First-principles data

Ag$_2$SiTe$_4$Zn (space group #82) by HSE06+D3 -> formation energy -0.2 eV atom⁻¹
BaPtIn$_2$ intermetallic (space group #63) by DFT-r2SCAN -> formation energy -0.8 eV atom⁻¹
LaTa$_7$O$_{19}$ (lanthanum tantalum oxide) (space group #188) by DFT-r2SCAN -> formation energy -3.2 eV atom⁻¹
CsW$_2$O$_6$ (cesium tungsten oxide) (space group #227) by DFT-r2SCAN -> formation energy -2.3 eV atom⁻¹
Mn$_3$WO$_6$ (manganese tungsten oxide) (space group #148) by r2SCAN+U+rVV10 -> formation energy -2.1 eV atom⁻¹
SrAg$_2$Sn$_2$ intermetallic (space group #139) by r2SCAN+rVV10 -> formation energy -0.4 eV atom⁻¹
PrRhBr (space group P-3m1) by r2SCAN+D4 -> formation energy -1.3 eV atom⁻¹
PdAuIn$_2$ intermetallic (space group #225) by DFT-r2SCAN -> formation energy -0.3 eV atom⁻¹